Simulation summary

formula & space group & case & method & remark & result \\
\hline
CsRbLi$_{4}$Br$_{6}$ & C2/m, No. 12 & - & DD-RSH-CAM & - & calculated minimum direct band gap 7.211 eV \\
Fe$_{2}$RuCd$_{3}$ & P4/mmm, No. 123 & - & DFT-PBEsol & - & enthalpy of formation 0.45 eV per atom \\
HfTaPt4 & Pmmm & - & DFT-r2SCAN & - & incompressibility 239 GPa \\
AlB$_{7}$P$_{8}$ & P3m1, No. 156 & - & SCAN & - & conduction-band effective mass 0.33 m_0 \\
C$_{2}$H$_{3}$AuClN & P2$_{1}$/m, No. 11 & - & HSE06+D3(BJ) & - & enthalpy of formation -0.06 eV per atom \\
Cs$_{2}$Ag$_{2}$HfSeS$_{3}$ & P1, No. 1 & - & DFT (LDA) & doubtful: it includes the strain energy of another functional's geometry & enthalpy of formation -1.08 eV per atom \\
CoPtSe$_{4}$ & P2/m, No. 10 & under uniaxial strain of +3% in the [010] direction & r2SCAN+rVV10 & - & DOS near E$_{F}$ (about ±0.2 eV) 0.289 states/eV per atom; ΔE vs. the undeformed cell 7.425 meV atom⁻¹; uniaxial stress (tension positive) 4.174 GPa \\
PtTe2 & P-3m1 & - & PBEsol+SOC & - & DOS near E$_{F}$ (about ±0.2 eV) 0.436 states/eV per atom; mean magnitude of the group velocity on the Fermi surface 5.454 10⁵ m/s \\
NaLiSrSiO$_{4}$ & I$\bar{4}$, No. 82 & (001) biaxial strain, ε = -1% & r2SCAN+D4 & without LO-TO splitting & ω$_{max}$(Γ) 887 cm-1 \\
SrCaO2 & I41/amd & -3% uniaxial strain along [110] & DFT-r2SCAN & - & calculated electronic band gap 3.91 eV \\
HfV$_{3}$Ru$_{4}$ & P4/mmm, No. 123 & - & MACE-MPA-0 (machine-learned potential) & without LO-TO splitting & ω$_{max}$(Γ) 247 cm-1 \\
Lu$_{2}$RhNi & P4/mmm, No. 123 & - & PET-OMat-S (machine-learned potential) & - & second-order elastic constant C$_{44}$ 42.20 GPa; Poisson's ratio ν$_{H}$ in the Hill approximation 0.313; polycrystalline longitudinal sound velocity 3.796 km s⁻¹; polycrystalline shear wave velocity 1.980 km s⁻¹; Θ$_{D}$ (elastic) 250.0 K \\
Z-phase TaCrN & P4/nmm, No. 129 & (001) biaxial strain, ε = +1.5% & DFT-r2SCAN & - & strain component in the direction normal to (001) -0.804 % \\
ordered Ta$_{1.5}$Nb$_{1.5}$Ru & I4mm, No. 107 & - & mBEEF & - & volume per atom 16.4 A^3/atom \\
MgCdHgTe3 & Imm2 & - & DFT-PBEsol & doubtful & static dielectric constant ε$_{0}$ 13.4 \\
In$_{4}$AlP$_{3}$As$_{2}$ & R3m, No. 160 & - & DFT (LDA) & doubtful: the gap is so narrow that the bands may be crossed or inverted & calculated minimum direct band gap 0.141 eV \\